Simulation summary

a-InGaZnO4, Zn atom (bonded to 5 O at 1.94 to 2.24 Å), quenched, defect-free, sample ID 6 by r2SCAN with semicore states (remark: such values missed their lab check; a learned potential made the glass) → C_Q(⁶⁷Zn) -19.3 MHz
amorphous indium zinc oxide with an atomic In:Zn ratio of 1:3, Zn atom (with a share of the trapped electrons; neighbours O at 1.95, 1.97 and 2.10 Å; nearest metal Zn at 2.37 Å; 2.16 Å from the defect) at interstitial H (charge -1; as a hydroxyl; nearest metals Zn at 2.0 Å, Zn at 2.2 Å, Zn at 2.6 Å, In at 2.6 Å and Zn at 2.7 Å) by DFT-r2SCAN (remark: such values missed their lab check; a learned potential made the glass; it may ionize in a larger cell; metals trap two of the electrons, and in HSE06 such forms are almost never as stable as charge +1; the sign means little, as η is near 1) → C_Q(⁶⁷Zn) 13.8 MHz, asymmetry ηQ of the quadrupole coupling tensor 0.89
amorphous multicomponent oxide with In, Ga and Zn cations in a mole ratio of 1:1:4, Zn atom (bonded to 4 O; 2.84 Å from the defect) at an O vacancy (charge 0; the missing O was bonded to 1 Ga and 3 Zn; nearest metals Zn at 1.5 Å, Ga at 1.6 Å, Zn at 2.2 Å, Zn at 2.6 Å and Zn at 2.8 Å) by LAK on r2SCAN geometries (remark: such values missed their lab check; a learned potential made the glass; includes a lasting rearrangement of the glass) → C_Q(⁶⁷Zn) 54.4 MHz
amorphous indium zinc oxide with an atomic In:Zn ratio of 1:5, Zn atom (bonded to 5 O; 3.58 Å from the defect) at an O vacancy (charge 0; the missing O was bonded to 3 In and 2 Zn; nearest metals In at 1.5 Å, Zn at 2.2 Å, Zn at 2.3 Å, In at 2.6 Å and In at 2.6 Å) by HSE06 on r2SCAN geometries (remark: such values missed their lab check; a learned potential made the glass) → C_Q(⁶⁷Zn) 15.5 MHz